First-principles data

[a switching path (energies and Berry phases in r²SCAN)] NaLiGeO3 (C2): intrinsic coercive field = 42.7 MV/cm
[a switching path (energies and Berry phases in r²SCAN)] wurtzite LiF: intrinsic coercive field = 10.4 MV/cm